Simulation summary

We ran DFT (r2SCAN) on CaO (calcia) (#194) and found that its mean electron effective mass is 0.70 electron masses. In experiments on CaO (phase not stated), the electron mass is 0.5 m_e (700 K, Hall mobility).
We ran r²SCAN+rVV10 on C4H6Ag2Mo4N6O13 (#2) and found that its mean electron effective mass is 31.00 electron masses.
We ran r²SCAN+U on Cs3SrMn2F9 (P-3m1) and found that its mean electron effective mass is 0.47 electron masses.
When C14H14N2O5 (#2) is calculated with r²SCAN+rVV10, the mean electron effective mass is 6.50 electron masses.
We ran r²SCAN+U on CuFe5(PO4)6 (R3) and found that its mean electron effective mass is 13.00 electron masses.
When SnCrIn2Br6 (#2) is calculated with r²SCAN+U+rVV10, the mean electron effective mass is 8.80 electron masses.
When InAg3F8 (#1) is calculated with DFT (r2SCAN), the mean electron effective mass is 0.82 electron masses.
We ran DFT (r2SCAN) on pyrite-type MgSe2 and found that its mean electron effective mass is 0.78 electron masses.